First-principles data

- amorphous SiO₂ with a surface OH density of 4.1 nm⁻², etch step (*O)2SiF2 + HCl(g) + NH3(g) → (*O)SiClF2 + *OH + NH3(g) (HCl breaking the Si-O back bond, with NH3 as the proton's relay; once the site has reacted with 1 HF), at the Si that starts bonded to F at 1.57, F at 1.58, O at 1.60 and O at 1.61 Å, whose 1.61 Å bond breaks, 1.45 nm² cell: RPBE//r2SCAN+rVV10 (remark: r2SCAN+rVV10 missed its lab check on barriers; a higher saddle may lie on the way; one patch of a glass that a learned potential made; one site of one small amorphous model; the saddle covers only a later part of the step; the surface is metastable, as it has a lower form) ETS (relative to separated reactants) -0.04 eV
- hydrogen-free a-SiOC containing 9 at.% carbon (Si₄₂C₁₀O₆₄ cell), reaction Si-O + HBr → Si-Br + H-O of one molecule with one Si-O bond, mean over 3 typical bonds: PBE0-D3(BJ) on r2SCAN+rVV10 geometries (remark: barely checked against measurements; the glass is a bond-switching model; probably about 0.2 eV too low, to judge by coupled cluster on molecules; at some sites the attacked bond doesn't fully break) ETS (vs. free gas + empty glass) 1.76 eV, E_act with respect to the molecule's most favorable state next to the bond 2.25 eV
- amorphous SiO_x network with stoichiometry x = 1.75 (represented by Si₄₀O₇₀), reaction Si-Si + HCl → Si-Cl + H-Si of one molecule with one Si-Si bond, at one 2.38 Å bond picked as typical, with the attacked Si bonded to 3 O and 1 Si, and the leaving Si to 3 O and 1 Si at angles of 107°, 108° and 118° to the bond: PBE0-D3(BJ) on r2SCAN+rVV10 geometries (remark: barely checked against measurements; the glass is a bond-switching model; other bonds change too; probably about 0.2 eV too low, to judge by coupled cluster on molecules) ETS (vs. free gas + empty glass) 1.62 eV, E_act with respect to the molecule's most favorable state next to the bond 1.68 eV
- amorphous Hf₂Si₂O₅N₂ network, reaction Si-O + NH3 → Si-NH2 + H-O of one molecule with one Si-O bond, at one 1.59 Å bond picked as typical, with the attacked Si bonded to 4 O, and the leaving O to 1 Si and 1 Hf at an angle of 129° to the bond: rev-vdW-DF2 on r2SCAN+rVV10 geometries (remark: barely checked against measurements; a learned potential made the glass; probably about 0.2 eV too low, to judge by coupled cluster on molecules; the search is unsure in glasses with a metal; the highest of 2 saddles; a higher saddle may lie on the way) ETS (vs. free gas + empty glass) 3.03 eV
- methyl-terminated OSG (SiCOH) with Me/Si ≈ 0.33 (Si₃₀C₁₀O₅₅H₃₀ cell), reaction Si-CH3 + H2S → Si-SH + CH4 of one molecule with one Si-CH3 bond, at one 1.84 Å bond picked for a low product, with the attacked Si bonded to 3 O and 1 C, and the leaving C to 3 H and 1 Si at angles of 110°, 111° and 112° to the bond: r2SCAN on r2SCAN+rVV10 geometries (remark: barely checked against measurements; the glass is a bond-switching model; probably about 0.2 eV too low, to judge by coupled cluster on molecules) ETS (vs. free gas + empty glass) 2.48 eV, E_act with respect to the molecule's most favorable state next to the bond 2.70 eV
- amorphous hydrogenated silicon carbide (a-SiC:H) containing 42 at.% hydrogen (Si₄₀C₄₄H₆₀ model), reaction Si-H + CH3OH → Si-OCH3 + H2 of one molecule with one Si-H bond, at one 1.48 Å bond picked as typical, with the attacked Si bonded to 1 H, 1 C and 2 Si, and the leaving H to 1 Si: r2SCAN on r2SCAN+rVV10 geometries (remark: barely checked against measurements; the glass is a bond-switching model; probably about 0.2 eV too low, to judge by coupled cluster on molecules) ETS (vs. free gas + empty glass) 3.01 eV, E_act with respect to the molecule's most favorable state next to the bond 2.50 eV
- hydrogenated silicon-rich silicon nitride (SRN, a-SiN:H, H atomic fraction 13%) represented by Si₅₂N₅₆H₁₆, reaction Si-H + HCl → Si-Cl + H2 of one molecule with one Si-H bond, at one 1.48 Å bond picked for a low transition state, with the attacked Si bonded to 1 H and 3 N, and the leaving H to 1 Si: rev-vdW-DF2 on r2SCAN+rVV10 geometries (remark: barely checked against measurements; the glass is a bond-switching model; probably about 0.2 eV too low, to judge by coupled cluster on molecules) ETS (vs. free gas + empty glass) 0.72 eV, E_act with respect to the molecule's most favorable state next to the bond 1.06 eV